Calculated properties

MgZnSe2 (magnesium zinc selenide) [No. 115], sulfur on the selenium site (SSe), an ordered alloy
functional: DD-RSH-CAM
shortest S–Se bond length, q = +2: 2.24 Å
displacement of S from the lattice site in charge state +2: 1.01 Å